First-principles data

- BaSrCa₂Sb₂O (I4mm): MACE-MPA-0 (machine-learned potential) formation enthalpy -1.69 eV per atom
- PbSnSe₂ (P4/nmm), (001) surface, 12.1 Å thick film: LDA VBM depth below vacuum 4.24 eV
- Ni₂AuIn₂ (P3m1), Pt_Au center (6-fold site), 1 of 6 replaced: HSE06 N(E) within ~0.4 eV of E_F 0.403 states/eV per atom
- Sc₂PdCuAl₄ (Amm2), (110) surface, 8.8 Å thick film: rev-vdW-DF2 (remark: doubtful: it includes the strain energy of another functional's geometry) E_surf 1.95 J m-2
- Ta₃W₄Mo (P4/mmm), (110) surface, 6.8 Å thick film: HSE06 work function 4.86 eV
- MgTiCu₄ (F4̄3m): r²SCAN+SOC N(E) within ~0.4 eV of E_F 0.623 states/eV per atom
- WMoGeSi3 (Cmcm), Ga substituting for Ge, 16.7% Ga: OFR2 N(E) within ~0.4 eV of E_F 0.195 states/eV per atom
- TiPdZnAl (F4̄3m), Pd_Zn× center, 32-site supercell: SCAN+rVV10 N(E) within ~0.4 eV of E_F 0.446 states/eV per atom
- Ba₂SbTe₅ (I4mm): r2SCAN N(E) within ~0.4 eV of E_F 0.230 states/eV per atom
- TlFeBr₃ (Pnma), (001) surface, 22.6 Å thick film: PBEsol+DMFT theoretical VBM–CBM gap 1.78 eV
- Ca2Cu4Zn3Al (P-4m2), neutral Cu-on-Zn antisite (5-fold site), 30-atom cell: r2SCAN N(E) within ~0.4 eV of E_F 0.418 states/eV per atom
- Ta₄NbMo₃ (Pmmm), Ta_Nb× center, 32-atom supercell, referenced to the pure elements: PBEsol formation energy 0.01 eV
- Nb₄AlC₃ MAX phase, Cd_Nb center (3-fold site), with 12.5% cadmium: HSE06 N(E) within ~0.4 eV of E_F 0.228 states/eV per atom
- Sc₄InAlN₆ (P2/m), Ga_Al center, 1 of 4 replaced: r2SCAN substitution energy 2.08 eV
- MgIrZn (I4mm), (110) surface, 13.3 Å film: r2SCAN E_surf 1.59 J m-2
- CaAu2Ge2 (I4/mmm), As substituting for Ge, 1 in 10: vdW-DF3-opt2 substitution energy 0.06 eV
- TiAgF6 (P-1): N12-SX theoretical electronic gap between occupied and empty levels 2.560 eV, highest spin moment of any atom 0.727 Bohr magnetons
- FeCoGaSi (F4̄3m), (110) surface, 5.9 Å thick film: PBEsol mean NN distance 2.376 Å, vertical distance between the film's topmost and bottommost nuclei 4.629 Å, shortest interatomic distance 2.339 Å
- A15 Mo₃Ir, Cd_Ir center, 1 of 8 replaced: r²SCAN+rVV10 N(E) within ~0.4 eV of E_F 0.986 states/eV per atom
- HfSb₂ (I4/mcm): sX-LDA N(E) within ~0.2 eV of E_F 0.199 states/eV per atom
- In₅As₂Sb₃ (Cm), Hᵢ× center, 30-atom supercell, referenced to the pure elements: r²SCAN+D3(BJ)-ATM (remark: doubtful) formation energy 1.38 eV
- Ir₃Rh (Pm3̄m): r2SCAN N(E) within ~0.2 eV of E_F 1.006 states/eV per atom
- LaBrI2, sheet: HSE06 electron affinity (EA) 3.31 eV
- Ni₃Cu₅In₄ (P3̄m1): PET-OMat-S (machine-learned potential) volume 14.6 Å³ per atom